First-principles data

Ni<sub>6</sub>Ag<sub>2</sub>Co<sub>3</sub>CuSn<sub>4</sub> (space group No. 8) / r²SCAN (remark: doubtful) / ΔE<sub>mix</sub> vs. Pm Ni<sub>3</sub>AgCu<sub>2</sub>Sn<sub>2</sub> and Pm Ni<sub>3</sub>AgCo<sub>2</sub>Sn<sub>2</sub> 10.65 meV/atom
Ni<sub>6</sub>Ag<sub>2</sub>CoCu<sub>3</sub>Sn<sub>4</sub> (space group No. 8) / r²SCAN (remark: doubtful) / ΔE<sub>mix</sub> vs. Pm Ni<sub>3</sub>AgCu<sub>2</sub>Sn<sub>2</sub> and Pm Ni<sub>3</sub>AgCo<sub>2</sub>Sn<sub>2</sub> 7.863 meV/atom